crystal & case & theory & remark & result \\
\hline
clean Ru(0001) surface & tetrakis(dimethylamido)hafnium adsorbed on a full inhibitor layer of 2,2,6,6-tetramethyl-3,5-heptanedione (enol) (bound by Hthd → C11H19O2* + ½ H2; 1.9 per nm²), less one molecule per cell,, cell footprint 1.57 nm² & transition-state theory on rev-vdW-DF2//r2SCAN+rVV10 & not checked against measurements; with estimated vibrations & log10 of the rate constant of molecular desorption in s⁻¹ (150 °C) 11.6 \\
a-SiO$_2$ slab with 4.1 surface OH per nm² & tetrakis(dimethylamido)molybdenum adsorbed on a full inhibitor layer of (dimethylamino)trimethylsilane (bound by SiMe3(NMe2) + H* → SiC3H9* + C2H7N; 2.8 per nm²), cell footprint 1.45 nm² & transition-state theory on optB88-vdW//r2SCAN+rVV10 & not checked against measurements; one patch of a glass that a learned potential made; the slab has a lower form; with estimated vibrations & log10 of the rate constant of molecular desorption in s⁻¹ (150 °C) 10.8; log10 of the rate constant of molecular desorption in s⁻¹ (250 °C) 12.3 \\
amorphous Si3N4 with 4.3 NH2 and 4.3 NH per nm² & (benzene)(1,3-cyclohexadiene)ruthenium adsorbed on a full inhibitor layer of acetylacetone (enol) (bound by Hacac + NH2* → C5H7O2* + NH3; 3.4 per nm²), 1.16 nm² cell & transition-state theory on optB88-vdW//r2SCAN+rVV10 & not checked against measurements; one patch of a glass that a learned potential made; the slab has a lower form; with estimated vibrations & log10 of the rate constant of molecular desorption in s⁻¹ (150 °C) 10.2; log10 of the rate constant of molecular desorption in s⁻¹ (250 °C) 11.7; log10 of the rate constant of molecular desorption in s⁻¹ (350 °C) 12.7 \\
Cl-passivated Si(100)-2×1 with each dimer atom bonded to one Cl & PH3 adsorbed, cell footprint 1.18 nm² & transition-state theory on rev-vdW-DF2//r2SCAN+rVV10 & not checked against measurements & log10 of the rate constant of molecular desorption in s⁻¹ (350 °C) 13.1; log10 of the rate constant of molecular desorption in s⁻¹ (450 °C) 13.1 \\
TiN (100), bare & (benzene)(1,3-cyclohexadiene)ruthenium adsorbed on a full inhibitor layer of aniline (bound by aniline → C6H6N* + ½ H2; 4.5 per nm²), cell footprint 1.78 nm² & transition-state theory on r2SCAN+rVV10 & not checked against measurements; with estimated vibrations & log10 of the rate constant of molecular desorption in s⁻¹ (150 °C) 12.3 \\
clean W(110) surface & HfI4 adsorbed on a full inhibitor layer of 3-hexyne (bound by hexyne → C6H9* + ½ H2; 3.4 per nm²), cell footprint 1.48 nm² & transition-state theory on rev-vdW-DF2//r2SCAN+rVV10 & not checked against measurements; with estimated vibrations & log10 of the rate constant of molecular desorption in s⁻¹ (150 °C) 12.9 \\
bare Mo(110) & Mo(CO)6 adsorbed on a full inhibitor layer of butanoic acid (bound by nPrCOOH → C4H7O* + O* + ½ H2; 3.9 per nm²), less one molecule per cell,, 1.54 nm² cell & transition-state theory on rev-vdW-DF2//r2SCAN+rVV10 & not checked against measurements; it binds more strongly between the inhibitors; rates may be too high at low temperature; with estimated vibrations & log10 of the rate constant of molecular desorption in s⁻¹ (150 °C) 12.8 \\
a-Al$_2$O$_3$ slab with 7.2 surface OH per nm² & H2 adsorbed on a full inhibitor layer of benzotriazole (bound by benzotriazole + OH* → C6H4N3* + H2O; 3.6 per nm²), cell footprint 1.11 nm² & transition-state theory on ωB97M-V//r2SCAN+rVV10 & r2SCAN+rVV10 missed its lab check on layers' densities and losses; includes a surface proton's move; one patch of a glass that a learned potential made; the slab has a lower form & log10 of the rate constant of molecular desorption in s⁻¹ (150 °C) 12.9; log10 of the rate constant of molecular desorption in s⁻¹ (250 °C) 13.0; log10 of the rate constant of molecular desorption in s⁻¹ (350 °C) 13.1; log10 of the rate constant of molecular desorption in s⁻¹ (450 °C) 13.1 \\
amorphous Ta$_2$O$_5$ (4.7 OH/nm²) after dissociative adsorption of MoCl$_5$ to MoCl$_4$* and Cl* (one surface O transferred to Mo in the relaxed product) & H2 adsorbed, cell footprint 1.27 nm² & transition-state theory on rev-vdW-DF2//r2SCAN+rVV10 & not checked against measurements; one patch of a glass that a learned potential made; the precursor's own reaction is doubtful; the reference surface relaxed to a lower form; the slab has a lower form & log10 of the rate constant of molecular desorption in s⁻¹ (150 °C) 12.8; log10 of the rate constant of molecular desorption in s⁻¹ (250 °C) 12.8; log10 of the rate constant of molecular desorption in s⁻¹ (350 °C) 12.7; log10 of the rate constant of molecular desorption in s⁻¹ (450 °C) 12.7 \\
a-HfO$_2$ slab with 6.7 surface OH per nm² & MoCl5 adsorbed on a full inhibitor layer of butylphosphonic acid (bound by BuPO3H2 + OH* → PC4H10O3* + H2O; 3.3 per nm²), cell footprint 1.19 nm² & transition-state theory on r2SCAN+rVV10 & not checked against measurements; one patch of a glass that a learned potential made; the adsorbed precursor has a lower state, perhaps behind a barrier; with estimated vibrations & log10 of the rate constant of molecular desorption in s⁻¹ (250 °C) 12.4 \\
hydroxylated monoclinic ZrO2(-111), with 4.5 bridging OH per nm², carrying the product of O-H* + MoO2Cl2 → O-MoO2Cl* + HCl & H2 adsorbed, cell footprint 1.33 nm² & transition-state theory on r2SCAN+rVV10 & not checked against measurements; the precursor's own reaction is doubtful & log10 of the rate constant of molecular desorption in s⁻¹ (150 °C) 12.9 \\
bare Cu(111) & HfCl4 adsorbed on a full inhibitor layer of (dimethylamino)dimethyl(octyl)silane (bound by SiMe2(nOct)(NMe2) → SiC12H28N* + ½ H2; 1.3 per nm²), 1.48 nm² cell & transition-state theory on optB88-vdW//r2SCAN+rVV10 & not checked against measurements; with estimated vibrations & log10 of the rate constant of molecular desorption in s⁻¹ (150 °C) 11.2; log10 of the rate constant of molecular desorption in s⁻¹ (250 °C) 12.2; log10 of the rate constant of molecular desorption in s⁻¹ (350 °C) 12.9 \\
amorphous TiO2 with 4.1 OH per nm², carrying the product of O-H* + MoO2Cl2 → O-MoO2Cl* + HCl & H2 adsorbed, 1.46 nm² cell & transition-state theory on rev-vdW-DF2//r2SCAN+rVV10 & not checked against measurements; one patch of a glass that a learned potential made; the precursor's own reaction is doubtful & log10 of the rate constant of molecular desorption in s⁻¹ (150 °C) 12.5; log10 of the rate constant of molecular desorption in s⁻¹ (250 °C) 12.4; log10 of the rate constant of molecular desorption in s⁻¹ (350 °C) 12.4; log10 of the rate constant of molecular desorption in s⁻¹ (450 °C) 12.3 \\